Calculated properties

Q: What does rVV10 give for Sn2AsPCl2 (Pm)?
A: The VRH shear modulus G is 12.69 GPa, the VRH Young's modulus is 32.80 GPa and the polycrystalline Poisson's ratio ν (Hill average) is 0.293.

Q: What does PBE give for the (010) surface of monoclinic InSb<sub>3</sub>Se<sub>2</sub>Te<sub>4</sub> (Cm) (4.2 Å slab)?
A: The ionization potential (IP) is 5.06 eV.

Q: What does PBEsol+D3(BJ) give for Pb substituting for Al (PbAl) (site 2 of 4) in trigonal ordered AlSe<sub>0.75</sub>S<sub>0.25</sub> (P3m1) (+3% biaxial strain in the (0001) plane, 1/16 doping) (remark: doubtful: it includes the strain energy of another functional's geometry)?
A: The substitution energy is 1.66 eV.

Task: estimate the HSE06 result for the (110) surface of beta-HgS (4.2 Å slab).
Answer: electron affinity 4.02 eV

Task: estimate the HSE06@PBE result for a neutral vacancy on the Si sublattice (VSi) (site 5 of 7) in monoclinic ordered Si<sub>0.875</sub>Ge<sub>0.125</sub> (Cm) (32-site supercell) (remark: doubtful: the cell, or its vacuum, may be too small for this result).
Answer: theoretical width of the largest electronic gap close to E<sub>F</sub> 0.566 eV and theoretical ε(lowest unoccupied) − ε(highest occupied) 0.566 eV

Q: What does PBE give for tetragonal Sr<sub>4</sub>Ti<sub>2</sub>NbSnO<sub>12</sub> (I4/mmm)?
A: The net magnetization is 0.03 μB per atom.

Q: What does PBE give for the (110) surface of zincblende InAs (F-43m) (6.6 Å slab)?
A: The ionization potential (IP) is 4.91 eV.
When it is measured, the ionisation energy is 5.31 eV (single crystal, (110) face, 2.5e+15 carriers per cm³, 300 K, photoelectric emission).

Q: What does PW91 give for the (11-20) surface of rhombohedral ordered CdS<sub>0.5</sub>Se<sub>0.5</sub> (R-3m) (8.0 Å slab)?
A: The electron affinity is 4.81 eV.

Task: estimate the HSE06@PBE result for neutral H at an interstitial site (H<sub>i</sub>) in monoclinic ordered BaI<sub>0.25</sub>Cl<sub>1.75</sub> (Pm) (24-site supercell).
Answer: theoretical ε(lowest unoccupied) − ε(highest occupied) 2.804 eV and total spin moment m<sub>s</sub> of the cell 1 μ_B

Task: estimate the PBE result for monoclinic ordered Hf<sub>0.5</sub>Zr<sub>0.5</sub>O<sub>2</sub> (P2<sub>1</sub>/c).
Answer: unit cell dimension a 5.860 Å, unit-cell parameter b 4.882 Å, length of lattice vector c 5.859 Å, density 7.168 g/cc, ⟨d<sub>NN</sub>⟩ 2.097 Å and β (conventional cell) 112.7 deg

Q: What does PBEsol give for rhombohedral NaLi<sub>3</sub>Nb<sub>4</sub>N<sub>8</sub> (R-3m)?
A: The E<sub>f</sub> is -1.02 eV/atom.

Task: estimate the RPBE result for the (0001) surface of C40 NbSi<sub>2</sub> (P6<sub>4</sub>22) (13.2 Å slab).
Answer: electron work function 3.93 eV
As measured, NbSi2 (P6222) has a work function of 4.2 eV.

Task: estimate the BLYP result for the (11-20) surface of trigonal Ga<sub>2</sub>CO (P3m1) (8.3 Å slab) (remark: doubtful).
Answer: DOS near E<sub>F</sub> (about ±0.2 eV) 0.111 states/eV per atom

Task: estimate the PET-OMat-S (machine-learned potential) result for Zn substituting for Mn (ZnMn) in tetragonal MnS (I-4m2) (1 out of 16) (remark: doubtful).
Answer: substitution energy -0.74 eV

Task: estimate the r²SCAN result for the (100) surface of orthorhombic ZrVP (Pnma) (9.8 Å slab).
Answer: electron work function 4.63 eV

Q: What does PBE give for ScIn2AlN4 (P-42m)?
A: The unit cell dimension a is 4.872 Å and the length of lattice vector c is 4.773 Å.

Q: What does PBE give for the (110) surface of B2 CoAl (Pm-3m) (16.2 Å slab)?
A: The theoretical E<sub>gap</sub> is 0.00 eV.
As measured, bulk CoAl (Pm-3m) has a band gap of 0 eV (metallic, no gap).

Task: estimate the PBEsol result for monoclinic HfGeSi<sub>4</sub>N<sub>8</sub> (Pm).
Answer: volume per atom 11.7 Å³ per atom

Q: What does PBE give for Cd₄Hg₄SSeTe₆ (Pmm2, no. 25)?
A: The E<sub>f</sub> is -0.31 eV/atom.

Q: What does RPBE give for Cl substituting for Te (ClTe) in a sheet of HfTeS<sub>2</sub> (with 25% chlorine)?
A: The DOS near E<sub>F</sub> (about ±0.4 eV) is 0.158 states/eV per atom.

Q: What does HSE06@PBE give for orthorhombic ZnSiN<sub>2</sub> (Pna2<sub>1</sub>)?
A: The theoretical E<sub>gap</sub> is 4.65 eV.

Task: estimate the HSE06@PBE result for the (001) surface of orthorhombic ordered Si<sub>0.5</sub>Ge<sub>0.5</sub> (Pmma) (11.0 Å thick hydrogen-passivated film).
Answer: theoretical direct band gap 1.729 eV

Task: estimate the r²SCAN result for orthorhombic TiNiGeSi (Pmn2<sub>1</sub>).
Answer: unit cell dimension a 3.824 Å, unit-cell parameter b 5.642 Å, length of lattice vector c 5.048 Å, density 6.320 g/cc, ⟨d<sub>NN</sub>⟩ 2.415 Å and closest atom–atom distance 2.328 Å

Q: What does HSE06@PBE give for the (11-20) surface of trigonal CdMgSTe (P3m1) (6.5 Å slab)?
A: The theoretical E<sub>gap</sub> is 2.85 eV.

Q: What does PBE+D3(BJ) give for monoclinic W<sub>3</sub>MoTe<sub>7</sub>Se (Pm)?
A: The E<sub>f</sub> is -0.15 eV/atom.

Task: estimate the TPSS result for a neutral Te self-interstitial (Te<sub>i</sub>) in orthorhombic MoReS<sub>2</sub>Te<sub>2</sub> (Imm2) (24-atom cell, μ<sub>i</sub> = μ<sub>i</sub>(pure element)) (remark: doubtful: it includes the strain energy of another functional's geometry).
Answer: formation enthalpy 3.59 eV

Task: estimate the PET-MAD-S 1.6 (machine-learned potential) result for NbWSi4 (C2/m).
Answer: K<sub>0</sub> 175 GPa

Task: estimate the LDA result for hexagonal TaWS<sub>2</sub>Se<sub>2</sub> (P-6m2) (remark: doubtful: it includes the strain energy of another functional's geometry).
Answer: E<sub>f</sub> -0.93 eV/atom

Q: What does PBE give for a neutral Ni antisite on the Fe site (NiFe) (site 1 of 2) in triclinic Fe<sub>2</sub>PdNiSb<sub>12</sub> (P-1) (32-site supercell)?
A: The theoretical ε(lowest unoccupied) − ε(highest occupied) is 0.000 eV.

Task: estimate the PBE result for the (110) surface of monoclinic ordered Zr<sub>0.5</sub>Ti<sub>0.5</sub>Si<sub>2</sub> (C2/m) (10.5 Å slab).
Answer: theoretical E<sub>gap</sub> 0.00 eV

Task: estimate the r2SCAN+D3(BJ) result for a free-standing 2D crystal of rhombohedral BiSbTe<sub>3</sub> (R3m) (layer count 2) (remark: doubtful).
Answer: ionization potential (IP) 4.96 eV

Q: What does PBEsol give for the (110) surface of PtNiSi (F-43m) (5.8 Å film)?
A: The ⟨d<sub>NN</sub>⟩ is 2.332 Å, the distance between the top and bottom atomic planes of the slab is 3.898 Å and the closest atom–atom distance is 2.307 Å.